Computed values

## MgTa2O5 (space group #29)
r2SCAN results
net moment: 0.00 μB per atom